Simulation summary

Formula; Case; Theory; Remark; Result
wurtzite ZnO containing 25 at.% beryllium relative to total cations; (0001) film at +1% biaxial strain, one quasi-random Zn36Be12O48 cell, single domain; r2SCAN+rVV10; not checked against measurements; "e33 1.33 C m⁻²; e31 -0.51 C m⁻²; e15 -0.39 C m⁻²; e31,f -1.15 C m⁻²"
wurtzite GaN containing 25 at.% antimony relative to total cations; stress-free, one quasi-random Ga36Sb12N48 cell, single domain; LDA; "not checked against measurements; the gap is narrow, which makes responses unsure; functionals disagree widely"; e33 -0.36 C m⁻²
Hf0.5Zr0.5O2 (Pca2₁) doped with Ce at 3.12% of the cation sublattice; stress-free, one quasi-random Zr16Hf15CeO64 cell, single domain, axis 1 the long one and 3 along the polarization as counted from fluorite; HSE06; not checked against measurements; "e33 -1.39 C m⁻²; e31 -1.93 C m⁻²; e32 -1.61 C m⁻²; e15 -0.30 C m⁻²; e24 0.59 C m⁻²"
HfO2 (polar orthorhombic Pca2₁) doped with Sb on 18.8% of the cation sublattice and charge-balanced by vacancies on 4.69% of O sites; stress-free, one quasi-random Hf26Sb6O61 cell, single domain, axis 1 the long one and 3 along the polarization as counted from fluorite; PBEsol; not checked against measurements; "e33 -1.18 C m⁻²; e31 -1.93 C m⁻²; e32 -1.46 C m⁻²; e15 -0.54 C m⁻²; e24 0.42 C m⁻²"
HfO2 (polar orthorhombic Pca2₁) doped with Sm on 12.5% of the cation sublattice and charge-balanced by vacancies on 3.12% of O sites; stress-free, one quasi-random Hf28Sm4O62 cell, single domain, axis 1 the long one and 3 along the polarization as counted from fluorite; HSE06; not checked against measurements; "e33 -0.83 C m⁻²; e31 -0.84 C m⁻²; e32 -1.07 C m⁻²; e15 0.01 C m⁻²; e24 0.56 C m⁻²"
Hf0.5Zr0.5O2 (polar orthorhombic Pca2₁) doped with Gd on 12.5% of the cation sublattice and charge-balanced by vacancies on 3.12% of O sites; (001) film at -2% biaxial strain, one quasi-random Hf14Zr14Gd4O62 cell, single domain, axis 1 the long one and 3 along the polarization as counted from fluorite; PBEsol; not checked against measurements; "e33 -0.36 C m⁻²; e31 0.23 C m⁻²; e32 -1.31 C m⁻²; e15 0.35 C m⁻²; e24 0.91 C m⁻²"
wurtzite GaN containing 8.33 at.% gadolinium relative to total cations; (0001) film at +1% biaxial strain, one quasi-random Ga44Gd4N48 cell, single domain; r2SCAN; not checked against measurements; "e33 1.13 C m⁻²; e31 -0.37 C m⁻²; e15 -0.23 C m⁻²; e31,f -0.73 C m⁻²"
wurtzite-type AlN with Sc substituting 41.7% of the cations in c-axis-oriented columns; stress-free, Al28Sc20N48 cell, single domain; PBEsol; -; "e33 3.19 C m⁻²; e31 -0.84 C m⁻²; e15 -0.22 C m⁻²; e31,f -3.62 C m⁻²"
Mg/Ta co-substituted wurtzite AlN with cation-site fractions of 16.7% Mg and 8.33% Ta; (0001) film at +2% biaxial strain, one quasi-random Al36Mg8Ta4N48 cell, single domain; r2SCAN; not checked against measurements; "e33 2.29 C m⁻²; e31 -0.44 C m⁻²; e15 -0.13 C m⁻²; e31,f -1.52 C m⁻²"
Hf0.5Zr0.5O2 (polar orthorhombic Pca2₁) doped with Mg on 6.25% of the cation sublattice and charge-balanced by vacancies on 3.12% of O sites; (001) film at 0% biaxial strain, one quasi-random Hf15Zr15Mg2O62 cell, single domain, axis 1 the long one and 3 along the polarization as counted from fluorite; r2SCAN; not checked against measurements; "e33 -0.67 C m⁻²; e31 -0.88 C m⁻²; e32 -1.13 C m⁻²; e15 -0.02 C m⁻²; e24 0.71 C m⁻²"
HfO2 (Pca2₁) doped with Sn at 6.25% of the cation sublattice; stress-free, one quasi-random Hf30Sn2O64 cell, single domain, axis 1 the long one and 3 along the polarization as counted from fluorite; LDA; not checked against measurements; "e33 -1.59 C m⁻²; e31 -1.54 C m⁻²; e32 -1.41 C m⁻²; e15 -0.21 C m⁻²; e24 0.64 C m⁻²"
HfO2:(Y,Nb) in the polar Pca2₁ phase, on 6.25% and 6.25% of cation sites respectively; stress-free, one quasi-random Hf28Y2Nb2O64 cell, single domain, axis 1 the long one and 3 along the polarization as counted from fluorite; HSE06; not checked against measurements; "e33 -1.34 C m⁻²; e31 -2.10 C m⁻²; e32 -1.50 C m⁻²; e15 -0.33 C m⁻²; e24 0.60 C m⁻²"